monoclinic HfO$_{2}$ in P2$_{1}$/c, no. 14, Sn$_\text{Hf}$-Sn$_\text{Hf}$, charge +1, spin 1/2, about C1 symmetry, nucleus: O with 3 Hf at 2.04 to 2.19 Å, 2.65 Å from the atom with the most spin | r²SCAN on HSE06 geometries (remark: in a test radical the isotropic part was over 25% off the all-electron value) | ¹⁷O Fermi contact term: -18.4 MHz | uniaxial hyperfine constant b of the oxygen-17 nucleus (A∥ = a + 2b): -17.5 MHz